DFT results

Compound & Space group & Functional & Result & expt. \\
\hline
chalcopyrite BeSiN2 & I-42d & r²SCAN & ρ 3.25 g/cm3; energy relative to the most stable decomposition products -141 meV atom⁻¹; cohesive energy Ec 5.91 eV/atom & BeSiN2 (wurtzite, P63mc): density 3.12 g/cm³ (pycnometric) \\
As2 Cl6 O2 & P2₁/c, No. 14 & r2SCAN+D4 & ρ 2.77 g/cm3; energy relative to the most stable decomposition products -4 meV atom⁻¹ & - \\
Cl6 Ni1 Ru1 & R-3, No. 148 & r2SCAN+U & ρ 3.73 g/cm3; energy relative to the most stable decomposition products 92 meV atom⁻¹ & - \\
Lu2 O6 Pb1 Ti1 & P2₁/m, No. 11 & r²SCAN & ρ 8.37 g/cm3; energy relative to the most stable decomposition products 14 meV atom⁻¹; cohesive energy Ec 6.51 eV/atom & - \\
perovskite NaMgH₃ & - & r²SCAN & ρ 1.52 g/cm3; energy relative to the most stable decomposition products -16 meV atom⁻¹; cohesive energy Ec 2.26 eV/atom & - \\
Sn1 Tc2 U1 & P6₃/mmc, No. 194 & PBE & ρ 11.33 g/cm3; energy relative to the most stable decomposition products -29 meV atom⁻¹ & - \\
B6 Ba1 Re2 & Immm, No. 71 & r²SCAN & ρ 9.82 g/cm3; energy relative to the most stable decomposition products 224 meV atom⁻¹; cohesive energy Ec 6.24 eV/atom; electronic DOS g(EF) 0.25 per eV per atom & - \\
Mo2GaC MAX phase & P63/mmc & r²SCAN & ρ 8.58 g/cm3; energy relative to the most stable decomposition products 45 meV atom⁻¹; cohesive energy Ec 5.55 eV/atom; electronic DOS g(EF) 0.54 per eV per atom & density 8.79 g/cm³ (theoretical density from lattice parameters) \\